{"formula": "Tl4O3", "case": "sheet", "xc": "HSE06@PBE", "ionization energy [eV]": 5.0}
{"formula": "GeNi3Si2Ti3", "sg": "P-62m, hexagonal", "xc": "MACE-MPA-0 (machine-learned potential)", "lowest optical phonon at the zone centre (negative if imaginary) [cm⁻¹]": 117.4}
{"formula": "Al2InN5Sc2", "sg": "R-3m, rhombohedral", "xc": "PET-OMat-S+D3(BJ) (machine-learned potential)", "lowest optical phonon at the zone centre (negative if imaginary) [cm⁻¹]": 100.9}
{"formula": "CdHgS4Zn2", "sg": "Cm, monoclinic", "case": "-2.4% biaxial strain in the (010) plane", "xc": "r2SCAN", "lattice constant a [Å]": 14.55, "lattice constant b [Å]": 4.076, "lattice constant c [Å]": 6.699, "density [g/cm³]": 5.388, "mean distance to the nearest neighbour [Å]": 2.363, "shortest distance from Hg to its first shell of neighbours [Å]": 2.496}
{"formula": "MnVNP", "sg": "Cc", "case": "-1.6% biaxial strain in the (001) plane", "xc": "PBEsol", "remark": "doubtful: the average over energy may be far from the value at the Fermi level itself, and can even change the other way", "density of states within about 0.4 eV of the Fermi level [states/eV per atom]": 0.760}
{"formula": "KCr3O8", "sg": "C2/m", "case": "spins alternating (010) planes", "xc": "LDA+U", "largest spin moment on one atom [μB]": 2.014}
{"formula": "Ge3PtSSe3", "sg": "R3m, rhombohedral", "xc": "PBEsol", "density of states within about 0.2 eV of the Fermi level [states/eV per atom]": 0.645}
{"formula": "stannite Cu2MnS4Sn", "case": "+0.75% uniaxial strain along [100]", "xc": "MACE-MPA-0 (machine-learned potential)", "volume [Å³/atom]": 21}
{"formula": "Au", "xc": "PBEsol", "bulk modulus [GPa]": 177, "measured": "bulk modulus = 173 GPa (fcc, 293 K, adiabatic, from elastic moduli)"}
{"formula": "gamma′-Fe3NPd", "case": "on the lattice of Fe3NiN", "xc": "PBE", "mean distance to the nearest neighbour [Å]": 2.044, "mean distance from the Pd site to its 12 nearest neighbours [Å]": 2.670}
{"formula": "N5Ta4V", "sg": "P-6m2, hexagonal", "case": "-0.8% biaxial strain in the (0001) plane", "xc": "r2SCAN", "strain normal to the (0001) plane [%]": 0.278}
{"formula": "C2NbSi", "sg": "P3m1, trigonal", "xc": "PBE", "density of states within about 0.2 eV of the Fermi level [states/eV per atom]": 0.239}
{"formula": "Cl2Hf4P2SSe3", "case": "nanosheet", "xc": "r2SCAN", "remark": "doubtful", "electron affinity [eV]": 5.0}
{"formula": "N3Nb2Ta", "sg": "P-6m2, hexagonal", "case": "+1.5% biaxial strain in the (0001) plane", "xc": "PET-OMat-S (machine-learned potential)", "energy relative to the unstrained cell [meV/atom]": 10.82, "mean in-plane stress, positive in tension [GPa]": 10.14}
{"formula": "GeN4Si2", "sg": "P1, triclinic", "case": "-0.5% uniaxial strain along [010]", "xc": "r2SCAN", "energy relative to the unstrained cell [meV/atom]": 0.272, "uniaxial stress, positive in tension [GPa]": -1.575}
{"formula": "wurtzite AlP", "xc": "PBEsol", "volume [Å³/atom]": 20}